Simulation summary

## InMn<sub>4</sub>Nb (space group F-43m)
r2SCAN results
450 nm reflectance: 54 %
550 nm reflectance: 61 %
633 nm reflectance: 64 %
650 nm reflectance: 64 %

## YPdPt2 (space group P4/mmm)
r2SCAN results
rigidity modulus: 66.4 GPa
Young modulus: 176 GPa
Poisson's ratio σ: 0.33
density: 14.1 g/cm^3
incompressibility K: 169 GPa
A<sub>U</sub>: 0.56

## Sn<sub>3</sub>Zr<sub>2</sub> (space group C2/m)
r2SCAN results
interband ε<sub>2</sub> at 0.5 eV: 55
interband ε<sub>2</sub> at 0.75 eV: 47
interband ε<sub>2</sub> at 1 eV: 37
interband ε<sub>2</sub> at 1.25 eV: 28
interband ε<sub>2</sub> at 1.5 eV: 30
interband ε<sub>2</sub> at 2 eV: 29

## Ag<sub>4</sub>MgBa<sub>5</sub> (space group P4/mmm)
r2SCAN results
wavelength of the dip in reflectivity: 660 nm
R<sub>min</sub> at the reflectivity dip: 26 %

## UFr<sub>3</sub>F<sub>7</sub> (space group Cm)
HSE06 results
theoretical band gap E<sub>g</sub>: 3.65 eV

## Sr4CaFe5O15 (space group P4/m)
HSE06 results
magnitude of the largest Fe magnetic moment within atomic spheres: 3.55 Bohr magnetons

## PdNbTi (space group P-3m1)
r2SCAN results
EFG tensor eigenvalue V<sub>zz</sub> for Ti: 0.71 ×10²¹ V/m²
(V<sub>xx</sub> − V<sub>yy</sub>)/V<sub>zz</sub> at the Ti site: 0.00
Ti quadrupolar coupling magnitude: 4.23 MHz
highest nuclear quadrupole resonance frequency of titanium: 0.905 MHz
EFG tensor eigenvalue V<sub>zz</sub> for Nb: -5.85 ×10²¹ V/m²
(V<sub>xx</sub> − V<sub>yy</sub>)/V<sub>zz</sub> at the Nb site: 0.00

## Fe<sub>4</sub>Cs<sub>7</sub>S<sub>8</sub> (space group Cc)
r2SCAN+rVV10 results
average Bader volume of Cs: 37.9 Å3
average Bader volume of Fe: 11.5 Å3
average Bader volume of S: 34.7 Å3

## C<sub>12</sub>H<sub>4</sub>B<sub>2</sub>Br<sub>2</sub>Cl<sub>4</sub> (space group C2/c)
r2SCAN+rVV10 results
rigidity modulus: 6.3 GPa
Young modulus: 16.1 GPa
Poisson's ratio σ: 0.28
density: 2.24 g/cm^3
incompressibility K: 12.0 GPa
A<sub>U</sub>: 1.7

## RhMgF<sub>6</sub> (space group R-3)
r2SCAN results
effective DOS N<sub>v</sub> (T = 300 K): 1.6e+21 per cm³
splitting between the top valence band and the next same-spin band: 0.00 eV
energy spacing ΔE between the α- and β-spin valence-band tops: 0.35 eV

## AgY<sub>2</sub>RbTe<sub>4</sub> (space group Cmcm)
r2SCAN+rVV10 results
EFG tensor eigenvalue V<sub>zz</sub> for Rb: 1.10 ×10²¹ V/m²
(V<sub>xx</sub> − V<sub>yy</sub>)/V<sub>zz</sub> at the Rb site: 0.82
Rb quadrupolar coupling magnitude: 3.56 MHz
highest nuclear quadrupole resonance frequency of rubidium: 1.97 MHz
EFG tensor eigenvalue V<sub>zz</sub> for Ag: 3.48 ×10²¹ V/m²
(V<sub>xx</sub> − V<sub>yy</sub>)/V<sub>zz</sub> at the Ag site: 0.96

## PaCuNaS<sub>3</sub> (space group Cmcm)
r2SCAN results
formation energy: -1.45 eV per atom

## Pr4O3Br4 (space group Pmm2)
r2SCAN shifted to the HSE06 gap results
long-wavelength refractive index: 2.36
high-frequency dielectric constant: 5.55
RI at 589 nm: 2.71
long-wavelength Δn: 0.129
birefringence Δn at 589 nm: 0.488
direct absorption edge (α = 1 μm⁻¹): 1.78 eV

## ScNiCsBr<sub>6</sub> (space group P312)
r2SCAN+U+rVV10 results
formation energy: -1.52 eV per atom

## Ni<sub>10</sub>ZrHf (space group Pmmm)
r2SCAN results
average Bader volume of Hf: 13.5 Å3
average Bader volume of Zr: 13.6 Å3
average Bader volume of Ni: 12.2 Å3

## LaSeCl (space group Pnma)
r2SCAN+rVV10 results
C<sub>44</sub>: 31.5 GPa
C<sub>55</sub>: 33.9 GPa
C<sub>66</sub>: 46.7 GPa

## ScLaSe<sub>2</sub> (space group R3m)
r2SCAN results
worst-axis resistivity scaling figure of merit ρ<sub>0</sub> × λ: 56.7 ×10⁻¹⁶ Ω m²

## Au<sub>4</sub>MgLa<sub>2</sub>Si<sub>3</sub> (space group P-4m2)
r2SCAN results
worst-axis resistivity scaling figure of merit ρ<sub>0</sub> × λ: 24.7 ×10⁻¹⁶ Ω m²

## AuPdMg<sub>2</sub> (space group P4/mmm)
r2SCAN results
CIELAB lightness L*: 87
color coordinate a*: 3
colour coordinate b*: -1
CIELAB chroma C*: 3

## Cu<sub>2</sub>LiO<sub>3</sub> (space group Pmmn)
r2SCAN results
electronic density of states at the Fermi level N(E<sub>F</sub>): 0.29 per eV per atom

## CrAl4 (space group I4/m)
r2SCAN results
C<sub>11</sub>: 136 GPa
C<sub>12</sub>: 88.0 GPa
C<sub>13</sub>: 58.2 GPa
C<sub>33</sub>: 151 GPa
C<sub>44</sub>: 61.8 GPa
C<sub>66</sub>: 72.4 GPa

## Zn<sub>5</sub>Pt<sub>2</sub>Y<sub>4</sub> (space group P2/m)
r2SCAN results
interband ε<sub>2</sub> at 0.5 eV: 117
interband ε<sub>2</sub> at 0.75 eV: 55
interband ε<sub>2</sub> at 1 eV: 34
interband ε<sub>2</sub> at 1.25 eV: 23
interband ε<sub>2</sub> at 1.5 eV: 18
interband ε<sub>2</sub> at 2 eV: 12

## Sn<sub>3</sub>AsSCl (space group P2<sub>1</sub>/m)
r2SCAN+rVV10 results
CIELAB lightness L*: 76
color coordinate a*: -1
colour coordinate b*: 1
CIELAB chroma C*: 1

## Al<sub>2</sub>Rb<sub>3</sub>As<sub>3</sub> (space group P2<sub>1</sub>/m)
r2SCAN + spin-orbit coupling results
band gap E<sub>g</sub> including spin-orbit coupling (r2SCAN): 1.83 eV